Simulation summary

compound & case & theory & remark & result \\
\hline
amorphous multicomponent oxide with In, Ga and Zn cations in a mole ratio of 2:1:3 & O atom (bonded to 2 Ga and 1 Zn; 3.74 Å from the defect) at an O vacancy (charge +2; the missing O was bonded to 2 In and 2 Zn; nearest metals In at 2.4 Å, In at 2.4 Å, Zn at 2.6 Å, Zn at 3.4 Å and Zn at 3.5 Å) & DFT-r2SCAN & such values missed their lab check; a learned potential made the glass & C_Q(¹⁷O) -4.18 MHz; EFG tensor asymmetry 0.75 \\
amorphous multicomponent oxide with In, Ga and Zn cations in a mole ratio of 4:1:1 & O atom (bonded to 2 In and 1 Zn; 2.99 Å from the defect) at an O vacancy with one H 4.0 Å away (charge -1; as H on metal; the missing O was bonded to 4 In; the metals nearest to the vacant site are In at 1.7 Å, In at 1.9 Å, In at 2.0 Å, Zn at 3.7 Å and Ga at 3.8 Å) & HSE06 on r2SCAN geometries & such values missed their lab check; a learned potential made the glass; metals trap two of the electrons, and in HSE06 such forms are almost never as stable as charge +1 & C_Q(¹⁷O) 5.88 MHz \\
amorphous multicomponent oxide with In, Ga and Zn cations in a mole ratio of 1:4:1 & O atom (bonded to 1 In and 2 Ga; to 1 In, 2 Ga and 1 Zn without the defect; 3.42 Å from the defect) at interstitial H (charge -1; as a hydroxyl; nearest metals Ga at 2.5 Å, Ga at 2.5 Å, Ga at 2.7 Å, Ga at 2.9 Å and Zn at 2.9 Å) & DFT-r2SCAN & such values missed their lab check; a learned potential made the glass; metals trap two of the electrons, and in HSE06 such forms are almost never as stable as charge +1; includes a lasting rearrangement of the glass & C_Q(¹⁷O) 4.34 MHz; EFG tensor asymmetry 0.64 \\
amorphous multicomponent oxide with In, Ga and Zn cations in a mole ratio of 1:2:1 & O atom (bonded to 2 In and 1 Ga at 1.86 to 2.09 Å), defect-free quenched configuration #8 & LAK on r2SCAN geometries & such values missed their lab check; a learned potential made the glass; the sign means little, as η is near 1 & C_Q(¹⁷O) -4.55 MHz \\
amorphous Ga-Zn mixed oxide with a molar Ga-to-Zn ratio of 2:1 & O atom (neighbours Ga at 1.82 Å (which has 4 O), Ga at 1.88 Å (5 O), Zn at 1.97 Å (5 O); 2.64 Å from the defect) at an O vacancy holding one H (charge -1; as H on metal; the missing O was bonded to 2 Ga and 1 Zn; nearest metals Ga at 1.7 Å, Zn at 2.0 Å, Ga at 2.5 Å, Zn at 3.0 Å and Ga at 3.1 Å) & DFT-r2SCAN & such values missed their lab check; a learned potential made the glass; metals trap two of the electrons & C_Q(¹⁷O) 5.59 MHz; EFG tensor asymmetry 0.32 \\
amorphous In-Ga-Zn oxide (In:Ga:Zn = 3:2:1) & O atom (bonded to 1 In, 1 Ga and 1 Zn; 3.52 Å from the defect) at interstitial H (charge -1; as a hydroxyl; nearest metals Ga at 2.4 Å, In at 2.5 Å, In at 2.8 Å, In at 3.0 Å and In at 3.6 Å) & DFT-r2SCAN & such values missed their lab check; a learned potential made the glass; it may ionize in a larger cell; metals trap two of the electrons, and in HSE06 such forms are almost never as stable as charge +1 & C_Q(¹⁷O) 3.96 MHz; EFG tensor asymmetry 0.64 \\
amorphous In-Zn mixed oxide with a molar In-to-Zn ratio of 5:1 & O atom (neighbours In at 2.14 Å (which has 6 O), In at 2.17 Å (5 O), In at 2.20 Å (6 O), In at 2.46 Å (6 O); 3.7 Å from the defect) at an O vacancy holding one H (charge -1; as H on metal; the missing O was bonded to 3 In; nearest metals In at 1.7 Å, In at 2.0 Å, In at 2.3 Å, In at 2.9 Å and Zn at 3.4 Å) & LAK on r2SCAN geometries & such values missed their lab check; a learned potential made the glass; the structure isn't a minimum in HSE06; it may ionize in a larger cell; metals trap two of the electrons, and in HSE06 such forms are almost never as stable as charge +1 & C_Q(¹⁷O) 2.45 MHz; EFG tensor asymmetry 0.50 \\
amorphous Ga-Zn mixed oxide with a molar Ga-to-Zn ratio of 1:5 & O atom (bonded to 4 Zn; to 5 Zn without the defect; 3.02 Å from the defect) at an O vacancy with one H 2.6 Å away (charge -1; as H on metal; the missing O was bonded to 1 Ga and 2 Zn; the metals nearest to the vacant site are Zn at 1.4 Å, Zn at 1.5 Å, Zn at 1.8 Å, Ga at 2.5 Å and Zn at 2.9 Å) & HSE06 on r2SCAN geometries & such values missed their lab check; a learned potential made the glass; it may ionize in a larger cell; metals trap two of the electrons, and in HSE06 such forms are almost never as stable as charge +1; the sign means little, as η is near 1 & C_Q(¹⁷O) -2.93 MHz \\
amorphous In-Ga mixed oxide with a molar In-to-Ga ratio of 2:1 & O atom (bonded to 4 In at 2.12 to 2.38 Å), defect-free quenched configuration #3 & r2SCAN with semicore states & such values missed their lab check; a learned potential made the glass & C_Q(¹⁷O) 2.02 MHz \\
amorphous In-Ga mixed oxide with a molar In-to-Ga ratio of 1:2 & O atom (bonded to 2 In and 1 Ga; 3.42 Å from the defect) at interstitial H (charge +1; as a hydroxyl; nearest metals Ga at 2.3 Å, In at 2.4 Å, In at 2.6 Å, Ga at 2.7 Å and In at 2.9 Å) & DFT-r2SCAN & such values missed their lab check; a learned potential made the glass & C_Q(¹⁷O) 4.69 MHz; EFG tensor asymmetry 0.48 \\
amorphous multicomponent oxide with In, Ga and Zn cations in a mole ratio of 2:3:1 & O atom (bonded to 2 Ga and 1 Zn at 1.80 to 2.14 Å), defect-free quenched configuration #7 & r2SCAN with semicore states & such values missed their lab check; a learned potential made the glass & C_Q(¹⁷O) -3.65 MHz \\
amorphous In-Ga-Zn oxide (In:Ga:Zn = 3:1:1) & O atom (bonded to 2 In and 2 Zn; 1.64 Å from the defect) at an O vacancy holding two H (charge +2; as one H on metal and a hydroxyl; the missing O was bonded to 3 In and 1 Zn; nearest metals In at 2.1 Å, In at 2.2 Å, Zn at 2.7 Å, In at 2.7 Å and Zn at 2.9 Å) & DFT-r2SCAN & such values missed their lab check; a learned potential made the glass & C_Q(¹⁷O) -2.82 MHz; EFG tensor asymmetry 0.89 \\
amorphous In-Ga-Zn oxide (In:Ga:Zn = 2:1:1) & O atom (bonded to 1 Ga and 2 Zn; to 2 Ga and 2 Zn without the defect; 2.74 Å from the defect) at an O vacancy holding one H (charge -1; as H on metal; the missing O was bonded to 1 In, 2 Ga and 1 Zn; nearest metals Ga at 1.6 Å, Ga at 1.6 Å, Zn at 2.1 Å, In at 2.1 Å and In at 3.7 Å) & DFT-r2SCAN & such values missed their lab check; a learned potential made the glass; it may ionize in a larger cell; metals trap two of the electrons, and in HSE06 such forms are almost never as stable as charge +1 & C_Q(¹⁷O) -4.15 MHz; EFG tensor asymmetry 0.71 \\
amorphous In-Ga-Zn oxide (In:Ga:Zn = 2:1:2) & O atom (bonded to 1 In and 3 Zn at 1.95 to 2.20 Å), defect-free, quenched sample 7 & LAK on r2SCAN geometries & such values missed their lab check; a learned potential made the glass; the sign means little, as η is near 1 & C_Q(¹⁷O) 2.45 MHz \\
amorphous In-Zn mixed oxide with a molar In-to-Zn ratio of 2:1 & O atom (bonded to 3 In and 1 Zn; 3.03 Å from the defect) at interstitial H (charge +1; as a hydroxyl; nearest metals In at 2.7 Å, In at 2.8 Å, Zn at 2.8 Å, In at 2.9 Å and In at 3.1 Å) & DFT-r2SCAN & such values missed their lab check; a learned potential made the glass; the sign means little, as η is near 1 & C_Q(¹⁷O) -2.58 MHz; EFG tensor asymmetry 0.98 \\
amorphous In-Ga oxide (In:Ga = 3:1) & O atom (bonded to 4 In; 2.75 Å from the defect) at interstitial H (charge -1; as H on metal; nearest metals In at 1.8 Å, In at 1.9 Å, In at 2.9 Å, In at 3.2 Å and In at 3.3 Å) & LAK on r2SCAN geometries & such values missed their lab check; a learned potential made the glass; usually not the lowest form at this charge & C_Q(¹⁷O) 1.85 MHz \\
amorphous Ga-Zn mixed oxide with a molar Ga-to-Zn ratio of 1:1 & O atom (bonded to 1 Ga and 2 Zn; 2.68 Å from the defect) at interstitial H (charge -1; as H on metal; nearest metals Zn at 1.7 Å, Zn at 1.8 Å, Ga at 3.0 Å, Ga at 3.1 Å and Ga at 3.1 Å) & HSE06 on r2SCAN geometries & such values missed their lab check; a learned potential made the glass; usually not the lowest form at this charge & C_Q(¹⁷O) 5.53 MHz \\
amorphous Ga-Zn mixed oxide with a molar Ga-to-Zn ratio of 5:1 & O atom (bonded to 2 Ga and 1 Zn at 1.83 to 2.00 Å) (the higher in coupling of 2 such), defect-free quenched configuration #5 & r2SCAN with semicore states & such values missed their lab check; a learned potential made the glass & C_Q(¹⁷O) 6.32 MHz \\
amorphous multicomponent oxide with In, Ga and Zn cations in a mole ratio of 10:1:1 & O atom (bonded to 4 In; to 3 In without the defect; 3.32 Å from the defect) at an O vacancy holding one H (charge +1; as H on metal; the missing O was bonded to 2 In and 1 Ga; nearest metals Ga at 2.0 Å, In at 2.3 Å, In at 2.7 Å, Zn at 3.7 Å and Ga at 3.8 Å) & LAK on r2SCAN geometries & such values missed their lab check; a learned potential made the glass & C_Q(¹⁷O) 5.20 MHz \\
amorphous In-Zn mixed oxide with a molar In-to-Zn ratio of 1:5 & O atom (bonded to 2 In and 1 Zn; to 3 In and 1 Zn without the defect; 2.39 Å from the defect) at an O vacancy (charge +2; the missing O was bonded to 3 In and 1 Zn; nearest metals In at 2.3 Å, In at 2.4 Å, In at 2.7 Å, Zn at 2.8 Å and Zn at 3.2 Å) & HSE06 on r2SCAN geometries & such values missed their lab check; a learned potential made the glass & C_Q(¹⁷O) 6.85 MHz \\
amorphous multicomponent oxide with In, Ga and Zn cations in a mole ratio of 1:3:2 & O atom (bonded to 1 In and 2 Ga at 1.83 to 2.14 Å), defect-free quenched configuration #8 & LAK on r2SCAN geometries & such values missed their lab check; a learned potential made the glass & C_Q(¹⁷O) 4.99 MHz \\
amorphous multicomponent oxide with In, Ga and Zn cations in a mole ratio of 3:1:2 & O atom (bonded to 3 In and 1 Zn; 2.90 Å from the defect) at an O vacancy with one H 4.0 Å away (charge -1; as H on metal; the missing O was bonded to 2 In and 2 Zn; the metals nearest to the vacant site are In at 1.3 Å, In at 1.7 Å, In at 2.8 Å, Zn at 3.8 Å and Ga at 3.8 Å) & HSE06 on r2SCAN geometries & such values missed their lab check; a learned potential made the glass; metals trap two of the electrons, and in HSE06 such forms are almost never as stable as charge +1; the sign means little, as η is near 1 & C_Q(¹⁷O) 3.44 MHz \\
amorphous Ga2O3 & O atom (bonded to 3 Ga; 3.46 Å from the defect) (the lower in coupling of 2 such) at an O vacancy (charge +2; the missing O was bonded to 3 Ga; nearest metals Ga at 1.6 Å, Ga at 2.0 Å, Ga at 2.1 Å, Ga at 3.6 Å and Ga at 3.6 Å) & DFT-r2SCAN & such values missed their lab check; a learned potential made the glass; includes a lasting rearrangement of the glass & C_Q(¹⁷O) 6.04 MHz; EFG tensor asymmetry 0.78 \\
amorphous In-Zn mixed oxide with a molar In-to-Zn ratio of 1:1 & O atom (bonded to 2 In and 2 Zn at 2.03 to 2.20 Å), defect-free quenched configuration #7 & LAK on r2SCAN geometries & such values missed their lab check; a learned potential made the glass & C_Q(¹⁷O) -2.50 MHz \\